First-principles data

Within DFT-PBEsol, a (100)-oriented film of RhGe (thickness ≈ 9 Å, Sb substituted for the outermost Ge) is found to have a vacuum work function of 4.51 eV.
A (100)-oriented film of AgCu2Sn (about 9 Å thick, orientation given in the ordered crystal's axes, with tantalum in place of the outermost tin) was studied in DFT-PBEsol, where its vacuum work function equals 4.76 eV.
The (110) surface of Heusler FeCo2In (8.3 Å slab) was studied in DFT-PBEsol, where its vacuum work function equals 4.63 eV.
The (100) surface of Ti3TaNi2Al6 (P2/m) (6.7 Å film) was studied in DFT-PBEsol, where its vacuum work function equals 4.78 eV.
The (010) surface of FeCoB2 (Amm2) (5.7 Å slab) was studied in DFT-PBE, where its vacuum work function equals 4.69 eV.
Within DFT-PBE, the (0001) surface of Sr3CrN3 (P63/m) (7.9 Å slab) (remark: doubtful) is found to have a vacuum work function of 2.61 eV.
Within PBE+D3(BJ), a two-dimensional structure of Sn4S4Te3Se (P3m1) (2-layer-thick film) (remark: doubtful) is found to have a vacuum work function of 4.81 eV.
Measurements on Zr (P63/mmc) find a work function of 4.13 eV (compact iodide-process wire after prolonged annealing, thermionic emission). Within DFT-r2SCAN, the (10-11) surface of alpha-Zr (P63/mmc) (4.9 Å slab) (remark: doubtful: the cells may differ in a second way, such as a distortion that only some of them made, so their differences needn't come from the stated change) is found to have a vacuum work function of 3.86 eV.
Within DFT-PBE, a neutral tellurium antisite on the bismuth site (next to 1 Se and 5 Te) in a sheet of Bi2Sb2SeTe5 (20-atom simulation cell) is found to have a vacuum work function of 4.64 eV.
The (11-20) surface of ZrSiC2 (P63mc) (4.9 Å film) was studied in revPBE, where its vacuum work function equals 3.10 eV.
Within DFT (LDA), the (11-20) surface of nickeline (NiAs) (P63/mmc) (7.2 Å film) is found to have a vacuum work function of 5.18 eV.
Within DFT-PBE, the (110) surface of CsCl-type LiPd (Pm-3m) (8.3 Å film) is found to have a vacuum work function of 3.87 eV.
Experiment gives GaP (F-43m) a work function of 4.7 eV. Within r2SCAN+D3(BJ), the (0001) surface of GaP (R-3m) (12.6 Å film) is found to have a vacuum work function of 4.59 eV.
When the (0001) surface of Co (P63/mmc) is measured, the work function is 5.2 eV (single crystal, (0001) face, angle-resolved photoemission). The (0001) surface of hcp Co (18.1 Å slab) was studied in DFT-PBE, where its vacuum work function equals 4.93 eV.
Within PBEsol+SOC, a (111) film of AuGa2 (about 7 Å thick) is found to have a vacuum work function of 4.20 eV.
The (110) surface of Li4CaN2 (I41/amd) (6.6 Å slab) was studied in PBE+D3, where its vacuum work function equals 3.31 eV.